First-principles data

With LDA, we obtain for the (11-20) intermetallic Ag2GaAl4 surface (#166) (slab thickness = 7.5 Å) (remark: doubtful: it includes the strain energy of another functional's geometry) a surface energy of 1.01 J/m2.
Calculations on the (0 1 0) intermetallic Ti3Ir surface (#71) (slab thickness = 6.6 Å) with HSE03 (remark: doubtful: it includes the strain energy of another functional's geometry) yield a surface energy of 2.30 J/m2.
With TPSS, we obtain for the (0 1 0) Pb3SSe2 surface (#11) (slab thickness = 8.5 Å) (remark: doubtful: it includes the strain energy of another functional's geometry) a surface energy of 0.29 J/m2.
With HSE06, we obtain for the (11-20) intermetallic Ni7Cu2 surface (#162) (slab thickness = 8.5 Å) (remark: doubtful: it includes the strain energy of another functional's geometry) a surface energy of 1.33 J/m2.
Calculations on the (11-20) surface of YLuO3 (R3c) (11.4 Å film) with SevenNet-0+D3(BJ) (machine-learned potential) yield a surface energy of 1.57 J/m2.
Calculations on the (100) surface of PbSn4S5 (I4) (13.7 Å film) with LDA (remark: doubtful: it includes the strain energy of another functional's geometry) yield a surface energy of 0.36 J/m2.
Calculations on the (100) surface of MnFe2Ni3 (P4/nmm) (5.2 Å film) with LDA (remark: doubtful: it includes the strain energy of another functional's geometry) yield a surface energy of 3.25 J/m2.
Calculations on the (1 1 0) intermetallic Sc2PdAg surface (#123) (slab thickness = 11.7 Å) with LDA (remark: doubtful: it includes the strain energy of another functional's geometry) yield a surface energy of 1.33 J/m2.
With PBEsol, we obtain for the (0 1 0) Cd3Zn2S3Te2 surface (#8) (slab thickness = 4.2 Å) a surface energy of 0.28 J/m2.
Calculations on the (10-10) surface plane of titanium gold arsenide (Ti6AuAs2) (#189) (slab thickness = 6.1 Å) with r2SCAN yield a surface energy of 1.97 J/m2.
With PBEsol, we obtain for the (11-20) surface of Ru5Pt (P-6m2) (6.8 Å film) a surface energy of 3.50 J/m2.
With MACE-MPA-0 (machine-learned potential), we obtain for the (1 1 0) Tl2Cu2GeTe4 surface (#42) (slab thickness = 16.5 Å) a surface energy of 0.08 J/m2.